Calculated properties

[HISS] As₄Ba₃Si₂ in C2/c, no. 15: calculated widest gap near the Fermi level = 1.525 eV, calculated gap between filled and empty levels = 1.525 eV